Simulation summary

In experiments on TaSi2 (P6222), the work function is 4.71 eV (298 K). the C40 TaSi2 (0001) surface in P6_422 (4.4 Å film) was studied in PBEsol, where its work function equals 4.42 eV. the Al3P2As (0 1 0) surface in Imm2 (5.9 Å film) was studied in PBE0@PBE, where its electron affinity equals 4.71 eV. the TiGeSi (0 1 0) surface in Fdd2 (10.8 Å film) was studied in MS2, where its work function equals 3.97 eV. Within PBEsol, ordered Sr0.5Ba0.5TiO3 in P4/mmm is found to have a lattice constant a of 3.931 Å, a lattice constant c of 7.858 Å, a density of 5.697 g/cm³, a mean distance to the nearest neighbour of 2.117 Å and a mean distance from Sr to its 12 nearest neighbours of 2.751 Å. In3GaP3As in P1 was studied in PET-OMat-S (machine-learned potential), where its volume equals 25.8 Å³ per atom. Within PBE+D3, ordered In0.2Ga0.4Al0.4As in Cm (remark: doubtful: it includes the strain energy of another functional's geometry) is found to have an energy of formation of -0.38 eV per atom. A silicon-on-aluminum substitution (Si_Al) (site 1 of 2) in ordered Sc0.5Al0.5N in Cm (1 in 9) was studied in LAK, where its calculated widest gap near the Fermi level equals 2.518 eV and its calculated gap between filled and empty levels equals 0.000 eV. Within PET-OMat-S (machine-learned potential), NiCo5Fe4Ru2 in I4/mmm is found to have a shear modulus (Hill average) of 65.10 GPa, a Young's modulus (Hill average) of 173.1 GPa, a highest zone-centre vibration of the computed cell of 286.6 cm⁻¹, a Poisson's ratio (Hill average) of 0.329, a longitudinal speed of sound in a polycrystal of 5.251 km/s and a transverse speed of sound in a polycrystal of 2.650 km/s. Within PBE, a neutral aluminum antisite on the silicon site (Al_Si) in Al2Ba3Si2 in Immm (35-atom cell, from the pure elements) (remark: doubtful: it includes the strain energy of another functional's geometry) is found to have a defect formation energy of 0.93 eV. the CoRe3 (10-10) surface in P6_3/mmc (4.6 Å film) was studied in PBE, where its work function equals 4.68 eV. Within HSE06@PBE, the C (1 1 1) surface in Fd-3m (18.6 Å film, hydrogen-capped) is found to have an electron affinity of 0.71 eV. Within r²SCAN, Pd2SrAs2 in P2/m is found to have a density of states within about 0.4 eV of the Fermi level of 0.347 states/eV per atom.